1. Ru(CH2CHCH2)2(cod) adsorbed on Ru(0001) precovered with 7.5 NH per nm², 1.59 nm² cell, cod: 1,5-cyclooctadiene: r2SCAN+rVV10//rev-vdW-DF2 (remark: the same calculation in rev-vdW-DF2 missed its lab check on clean surfaces; the layer has a lower arrangement that the search missed) energy of adsorption (negative = exothermic) -1.08 eV
2. AlI3 on Al/Ni-terminated NiAl(110) with preadsorbed acac (2.4 nm⁻²), 1.64 nm² cell, acac: acetylacetonate: rev-vdW-DF2 (remark: this method missed its lab check on clean surfaces; it may split as it lands) energy of adsorption (negative = exothermic) -1.56 eV
3. CO adsorbate on Si–H-functionalized α-cristobalite SiO2(101) (Si–H: 4.9 nm⁻²), coverage 0.61 per nm², intact: HSE06-D3//r2SCAN+rVV10 (remark: not checked against measurements) adsorption energy, defined as E(adsorbate/surface) − E(surface) − E(free adsorbate) -0.16 eV
4. atomic Cl on Si-terminated PtSi(011) (b < a < c setting) with 5.1 F per nm² preadsorbed, 1.58 nm² cell: optB88-vdW//rev-vdW-DF2 (remark: the same calculation in rev-vdW-DF2 missed its lab check on clean surfaces; the surface itself rearranges; the layer rearranges into a higher form than its reference, and a lower one may exist) energy of adsorption (negative = exothermic) -2.92 eV, adsorption energy difference from the bare surface (positive if weaker) 0.87 eV
5. CH3CHCH2_ad on the CoAl(110) facet terminated by both Al and Co and already bearing AlCl at a surface density of 6.6 nm⁻², 0.91 nm² cell: RPBE//rev-vdW-DF2 (remark: the same calculation in rev-vdW-DF2 missed its lab check on clean surfaces) energy of adsorption (negative = exothermic) 1.00 eV, adsorption energy difference from the bare surface (positive if weaker) 1.44 eV
6. TaBr5 on Al-terminated Al3Ta(110) with 3.6 preadsorbed CH3CH(CH2)CH3 per nm², 1.4 nm² cell: r2SCAN+rVV10//rev-vdW-DF2 (remark: the same calculation in rev-vdW-DF2 missed its lab check on clean surfaces) energy of adsorption (negative = exothermic) -0.57 eV
7. H2O adsorbed on the Mo(110) surface precovered with 8.9 × 10^14 Cl atoms/cm², 1.12 nm² cell: optB88-vdW//rev-vdW-DF2 (remark: the same calculation in rev-vdW-DF2 missed its lab check on clean surfaces) energy of adsorption (negative = exothermic) -0.19 eV
8. MoO2 adsorbed on O-precovered (11.8 nm⁻²) Si-terminated Mo3Si(110), 1.35 nm² cell: r2SCAN+rVV10//rev-vdW-DF2 (remark: the same calculation in rev-vdW-DF2 missed its lab check on clean surfaces; the surface itself rearranges; the layer rearranges into a higher form than its reference, and a lower one may exist; the layer has a lower arrangement that the search missed) energy of adsorption (negative = exothermic) -5.75 eV, adsorption energy difference from the bare surface (positive if weaker) 0.19 eV
9. atomic N adsorbed on diamond(111), with one H on each top C atom, coverage 1.14 per nm²: RPBE-D3//r2SCAN+rVV10 (remark: not checked against measurements; at best metastable, as a reacted form is lower in r2SCAN+rVV10) adsorption energy, defined as E(adsorbate/surface) − E(surface) − E(free adsorbate) -0.12 eV, adsorption energy relative to ½ N2 4.94 eV
10. EtSH adsorbed on fluorinated hexagonal La2O3(0001), with 15.0 F per nm², coverage 0.83 per nm², intact: rev-vdW-DF2//r2SCAN+rVV10 (remark: not checked against measurements; one of several forms of this termination; the surface is metastable, as it has a lower form) adsorption energy, defined as E(adsorbate/surface) − E(surface) − E(free adsorbate) -0.64 eV
11. Ni(CO)4 on Si-terminated NiSi2(111) with 5.2 preadsorbed CO per nm², 1.15 nm² cell: optB88-vdW//rev-vdW-DF2 (remark: the same calculation in rev-vdW-DF2 missed its lab check on clean surfaces) energy of adsorption (negative = exothermic) -0.69 eV, adsorption energy difference from the bare surface (positive if weaker) -0.19 eV
12. SiH3N(C(CH3)(NCH3))(CH3) on the CoSi2(110) surface terminated by both Co and Si: rev-vdW-DF2 (remark: this method missed its lab check; some starts fell apart, so it may be short-lived) energy of adsorption (negative = exothermic) -1.03 eV, formation energy referenced to gas-phase CH4, NH3, SiH4 and H2 3.24 eV
13. SiHCl3 on the Si-terminated (112) surface of tetragonal WSi2 bearing 4.8 CH3 species per nm², 1.24 nm² cell: r2SCAN+rVV10//rev-vdW-DF2 (remark: the same calculation in rev-vdW-DF2 missed its lab check on clean surfaces) energy of adsorption (negative = exothermic) -0.30 eV, adsorption energy difference from the bare surface (positive if weaker) 0.11 eV
14. Zr(NMe2)4 adsorbed on β-Si3N4(0001) with 6.0 OH and 6.0 NH per nm², coverage 0.67 per nm², intact: RPBE-D3//r2SCAN+rVV10 (remark: not checked against measurements; the surface is metastable, as it has a lower form; at best metastable, as a reacted form is lower in r2SCAN+rVV10) adsorption energy, defined as E(adsorbate/surface) − E(surface) − E(free adsorbate) -0.95 eV
15. ZrCl4 on chlorinated α-Al2O3(0001) whose surface carries 5.1 terminal Cl and 5.1 bridging OH groups per square nanometre, coverage 0.73 per nm², intact: r2SCAN+rVV10 (remark: not checked against measurements) adsorption energy, defined as E(adsorbate/surface) − E(surface) − E(free adsorbate) -0.40 eV
16. O2/(2×2)-O/Pt(111) with a quarter monolayer of fcc-site O, coverage 0.94 per nm², intact: vdW-DF2 (remark: not checked against measurements) adsorption energy, defined as E(adsorbate/surface) − E(surface) − E(free adsorbate) -0.33 eV
17. adsorption structure of NO on bare, non-hydroxylated m-HfO2(001), coverage 0.95 per nm², intact: ωB97M-V//r2SCAN+rVV10 (remark: not checked against measurements; the surface is metastable, as it has a lower form; a bond of the surface opens) adsorption energy, defined as E(adsorbate/surface) − E(surface) − E(free adsorbate) -0.85 eV
18. H2 adsorbed on I-precovered (6.4 nm⁻²) Al-terminated Al3Ti(110), 1.4 nm² cell: r2SCAN+rVV10//rev-vdW-DF2 (remark: the same calculation in rev-vdW-DF2 missed its lab check on clean surfaces; the layer has a lower arrangement that the search missed) energy of adsorption (negative = exothermic) -0.05 eV, adsorption energy difference from the bare surface (positive if weaker) 0.00 eV
19. Ru/Si-terminated CsCl-type RuSi(110) precovered with 14.4 Si per nm², with SiH2Cl2 adsorbed, 0.97 nm² cell: r2SCAN+rVV10//rev-vdW-DF2 (remark: the same calculation in rev-vdW-DF2 missed its lab check on clean surfaces) energy of adsorption (negative = exothermic) -0.38 eV
20. Zr(NMe2)4 adsorbed on bare Pd(111), coverage 0.95 per nm², intact: rev-vdW-DF2 (remark: the same calculation in r2SCAN+rVV10 missed its lab check) adsorption energy, defined as E(adsorbate/surface) − E(surface) − E(free adsorbate) -3.11 eV
21. Mo(C6H6)2 on the Si-terminated (112) surface of tetragonal MoSi2 bearing 4.8 CH3 species per nm², 1.65 nm² cell: RPBE//rev-vdW-DF2 (remark: the same calculation in rev-vdW-DF2 missed its lab check on clean surfaces) energy of adsorption (negative = exothermic) 0.15 eV, adsorption energy difference from the bare surface (positive if weaker) -0.03 eV
22. F adatom on the Rh(111) surface with an initial Zn areal density of 11.9 nm⁻², 1.01 nm² cell: RPBE//rev-vdW-DF2 (remark: the same calculation in rev-vdW-DF2 missed its lab check on clean surfaces; the surface itself rearranges; the layer rearranges into a higher form than its reference, and a lower one may exist) energy of adsorption (negative = exothermic) -4.21 eV, adsorption energy difference from the bare surface (positive if weaker) -0.98 eV
23. RuH2(PF3)4 adsorbed on Al-terminated RuAl(100) precovered with 4.3 C2H5 per nm², 1.61 nm² cell: rev-vdW-DF2 (remark: this method missed its lab check on clean surfaces; an adsorbed state may be short-lived; only a state on top of the layer, and a chemisorbed one may have been missed) energy of adsorption (negative = exothermic) -0.50 eV
24. Ir(hfac)(CO)2 adsorbed on Ir(111) precovered with 23.0 B per nm², 1.61 nm² cell, hfac: hexafluoroacetylacetonate: optB88-vdW//rev-vdW-DF2 (remark: the same calculation in rev-vdW-DF2 missed its lab check on clean surfaces; the surface itself rearranges; the layer rearranges into a higher form than its reference, and a lower one may exist; the layer has a lower arrangement that the search missed; the search may have missed a lower arrangement of the layer) energy of adsorption (negative = exothermic) -3.73 eV, adsorption energy difference from the bare surface (positive if weaker) -0.89 eV
25. XeF2 on Si(111) terminated by one CH3 group per surface Si atom, coverage 0.87 per nm², intact: r2SCAN+rVV10 (remark: not checked against measurements; the gap nearly closes, so it's sensitive to the cell and method; at best metastable, as a reacted form is lower in r2SCAN+rVV10) adsorption energy, defined as E(adsorbate/surface) − E(surface) − E(free adsorbate) -0.23 eV
26. CoCp2 adsorbed on Co/Si-terminated CoSi(100) precovered with 1.9 (Cp) per nm², 1.56 nm² cell: r2SCAN+rVV10//rev-vdW-DF2 (remark: the same calculation in rev-vdW-DF2 missed its lab check on clean surfaces; the energy of spin polarization is rev-vdW-DF2's; the slab's lower magnetic state isn't used) energy of adsorption (negative = exothermic) -1.30 eV, adsorption energy difference from the bare surface (positive if weaker) 0.03 eV
27. SiH3I/ScSi(010) (Sc/Si-terminated, axis convention c < a < b): r2SCAN+rVV10//rev-vdW-DF2 (remark: the same calculation in rev-vdW-DF2 missed its lab check; a pose with a barely broken bond is lower; some starts fell apart, so it may be short-lived) energy of adsorption (negative = exothermic) -1.92 eV, ΔEf (vs. SiH4(g), HI(g), H2(g)) -2.62 eV
28. Ni/Si-terminated NiSi(111) precovered with 1.9 (EtCp) per nm², with SiH4 adsorbed, 1.54 nm² cell: rev-vdW-DF2 (remark: this method missed its lab check on clean surfaces; an adsorbed state may be short-lived) energy of adsorption (negative = exothermic) -0.30 eV
29. Hf(NMe2)4* on bare Nb(110), coverage 0.81 per nm², intact: vdW-DF2 (remark: the same calculation in r2SCAN+rVV10 missed its lab check) adsorption energy, defined as E(adsorbate/surface) − E(surface) − E(free adsorbate) -1.56 eV
30. CO2 adsorbed at the bare (110) facet of In0.5Ga0.5As, coverage 0.69 per nm², intact: rev-vdW-DF2//r2SCAN+rVV10 (remark: the same calculation in r2SCAN+rVV10 missed its lab check; the alloy is an ordered stand-in) adsorption energy, defined as E(adsorbate/surface) − E(surface) − E(free adsorbate) -0.23 eV
31. Zr(NMe2)4 adsorbed on a free monolayer of WSe2, coverage 0.66 per nm², intact: HSE06-D3//r2SCAN+rVV10 (remark: not checked against measurements) adsorption energy, defined as E(adsorbate/surface) − E(surface) − E(free adsorbate) -1.23 eV
32. pyridine adsorbed on AlN(0001), with three F for every four top Al atoms, coverage 1.00 per nm², intact: HSE06-D3//r2SCAN+rVV10 (remark: not checked against measurements; the slab has an unscreened polarization field; a bond of the surface opens) adsorption energy, defined as E(adsorbate/surface) − E(surface) − E(free adsorbate) -2.52 eV